Computed values

Y2NiGe, film with its surfaces parallel to the (010) planes, thickness: approx. 8 Å, indexing: ordered cell; GGA-PBEsol; work function φ: 3.3 eV
MgY2F8(001) surface (C2/m, no. 12), slab thickness = 12.9 Å; GGA-PBEsol; calculated smallest valence-to-conduction band gap at the same k-point: 6.643 eV
Pt4PdZn5(110) surface (P4/mmm, no. 123), slab thickness = 8.0 Å; r2SCAN+SOC; work function φ: 4.7 eV
TaTi5Fe2 (P-4m2, no. 115); EAM (force field); Debye temperature from elastic constants: 335.1 K
Ta4Co3 (P6/mmm); r2SCAN+rVV10; density of electronic states g(E) within roughly 0.4 eV on either side of the Fermi level: 0.987 states/eV per atom
NiZn2Al6 (P-62m, no. 189); MACE-MPA-0 (machine-learned potential); elastic constant C44: 29.96 GPa; Hill-averaged Poisson ratio: 0.352; speed of sound (longitudinal, polycrystalline): 5.116 km s⁻¹; S-wave velocity of the polycrystalline material: 2.447 km s⁻¹; Debye temperature from elastic constants: 330.3 K
ordered Hg0.75Zn0.25S0.5Se0.5 (Pmm2, no. 25); r2SCANh+SOC; calculated widest DOS gap near the Fermi level EF: 0.474 eV; calculated ε(lowest unoccupied) − ε(highest occupied): 0.474 eV
Nb3Mo4 (R-3, no. 148); GGA-PBEsol; elastic constant C33: 336.8 GPa; elastic constant C44: 116.9 GPa; Hill-averaged Poisson ratio: 0.324
TaMoN (Cm); PBEsol+DMFT; largest long-lived d-shell local moment in the paramagnetic state: 0.120 Bohr magnetons; max. d-shell μ_inst: 1.739 Bohr magnetons; quasiparticle mass enhancement 1/Z: 1.082
Ta8Ni (I4/mmm), (110) surface, 6.7 Å film; r2SCAN meta-GGA; work function φ: 4.9 eV
MgScNi (P31m, no. 157), Co_Ni defect (9-fold site), on 1 of 9 sublattice sites; r2SCAN+rVV10; substitutional energy: 0.7 eV
ordered MgS0.25Te0.75 (Pmn2_1, no. 31), Cl_S defect, on 1 of 4 sublattice sites; DFT-LDA (remark: doubtful: it includes the strain energy of another functional's geometry); substitutional energy: 1.5 eV